compound  symmetry  functional  magnetic moment [Bohr magnetons per atom]
CrPd3Rh5  Imm2  PBEsol  0.02